Calculated properties

We ran r2SCAN+rVV10 on the reaction N-H* + Ru(PhEt)(Et-chd) → N-Ru(Et-chd)(PhEt·H)* (Ru(PhEt)(Et-chd) = (1-ethyl-1,4-cyclohexadiene)(ethylbenzene)ruthenium) at a full inhibitor layer of butanal (bound by butanal → C4H8O*; 0.9 per nm²) on a-Si₃N₄ with 4.3 NH₂/nm² and 4.3 NH/nm² (1.16 nm² cell) (remark: not checked against measurements; an unconfirmed saddle; its edge-sharing tetrahedra may be unusually reactive; one patch of a glass that a learned potential made; the slab has a lower form) and found that its transition-state energy (relative to the separated reactants) is 1.08 eV, its activation barrier (from the adsorbed state) is 2.13 eV and its shift of the transition-state energy by the inhibitor (inhibited less uninhibited surface, each at its best site) is 0.12 eV.
When the reaction C6H15OSi* + H* → C6H16OSi at a full inhibitor layer of butyl(dimethylamino)dimethylsilane (bound by SiMe2(nBu)(NMe2) + H* → SiC6H15* + C2H7N; 2.1 per nm²) on amorphous SiO2 with 4.1 OH per nm² (1.45 nm² cell) is calculated with transition-state theory on optB88-vdW//r2SCAN+rVV10 (remark: r2SCAN+rVV10 missed its lab check on layers' densities and losses; a higher saddle may lie on the way; an unconfirmed saddle; one patch of a glass that a learned potential made; the saddle covers only part of the step; the slab has a lower form; with estimated vibrations), the Arrhenius activation energy of the forward reaction (250 °C) is 1.95 eV, the log10 of the rate constant of the forward reaction in s⁻¹ (250 °C) is -5.3 and the log10 of the reverse rate constant in s⁻¹ (250 °C) is 11.0.
When SiH adsorbed on Mo(110) with an Si precoverage of 14.3 nm⁻² (1.12 nm² cell) is calculated with rev-vdW-DF2 (remark: this method missed its lab check on clean surfaces; the surface itself rearranges), the formation energy (against SiH4(g) and H2(g)) is -0.35 eV and the change in adsorption energy from the clean surface (positive if weaker) is 1.15 eV.
When an In atom (bonded to 5 O; to 4 O without the defect; 2.61 Å from the defect) at an O vacancy holding two H (charge +2; as one H on metal and a hydroxyl; the missing O was bonded to 3 In and 1 Zn; nearest metals In at 2.1 Å, In at 2.1 Å, In at 2.6 Å, Zn at 2.7 Å and Ga at 3.2 Å) in amorphous InGaZnO4 (cooled at 3 K/ps) is calculated with DFT (r2SCAN) (remark: not checked against measurements; a learned potential made the glass; without the cell's charged background, about 0.2 eV higher per unit of positive charge; with the core hole its sign may differ), the initial-state In 1s binding-energy shift (relative to its element's mean in the defect-free film) is 0.64 eV and the initial-state In 1s binding-energy shift (relative to the same atom without the defect) is 0.29 eV.
We ran CCSD(T)//ωB97X-D3(BJ) on the gas-phase dissociative ionization e⁻ + SnF2(NH2) → SnF2⁺ + NH2 + 2 e⁻ (remark: not checked against measurements) and found that its thermochemical threshold energy at 0 K is 12.16 eV.
When a single H adatom on Cu(110) is calculated with DFT (PBEsol) (remark: not checked against measurements), the adsorption energy from the free atom (negative if bound) is -2.637 eV.
We ran r2SCAN+rVV10 on the band of the Si-Cl stretch of Cl bonded to Si (mixed with the motion of the slab's own bonds; one mode per cell) at the reacting site before the step Cl* + H* → HCl(g) (at two bonded surface atoms (Si-Cl and Si-H)) on (110)-oriented silicon with hydrogen surface termination outside the reaction site (1.3 nm² cell) (remark: not checked against measurements; this method's intensities are noisy on Si and Ge, and weak ones by twofold or more) and found that its infrared intensity (per cell, field normal to the surface) is 14 km/mol.
When the elementary step acac* + H₂O₂* -> Hacac* + OOH* on the Ir(111) surface (Hacac: acetylacetone (enol), acac: acetylacetonate) is calculated with harmonic transition-state theory on r2SCAN+rVV10//rev-vdW-DF2 (remark: the same calculation in rev-vdW-DF2 missed its lab check on barriers; a lower minimum lies just before the saddle), the log10 of the forward rate constant in s⁻¹ (200 °C, per site at unit coverages) is 12.3, the log10 of the forward rate constant in s⁻¹ (300 °C, per site at unit coverages) is 12.5 and the log10 of the forward rate constant in s⁻¹ (400 °C, per site at unit coverages) is 12.6.